DFT results

At the DD-RSH-CAM level, Ag on B's site in zinc-blende BP (space group F-43m) shows a closest silver–phosphorus distance, charge state -1 of 2.24 Å and a distance of the Ag atom from the lattice site, charge -1 of 0.11 Å.